Computed values

We ran r2SCAN meta-GGA on a Zn atom (bonded to 4 O; 3.72 Å from the defect) at an O vacancy holding one H (charge -1; as H on metal; the missing O was bonded to 4 Zn; nearest metals Zn at 1.3 Å, Zn at 1.7 Å, Zn at 1.7 Å, Zn at 2.8 Å and In at 3.3 Å) in amorphous oxide of In and Zn in the atomic ratio 1:3 (remark: not checked against measurements; a learned potential made the glass; it may ionize in a larger cell; metals trap two of the electrons, and in HSE06 such forms are almost never as stable as charge +1; includes a lasting rearrangement of the glass; without the cell's charged background, about 0.2 eV higher per unit of positive charge; with the core hole its sign may differ) and found that its initial-state contribution to the Zn 1s binding energy shift from the average over Zn atoms in the defect-free film is -0.06 eV and its initial-state contribution to the Zn 1s binding energy shift, referenced to the same atom with no defect present is -0.05 eV.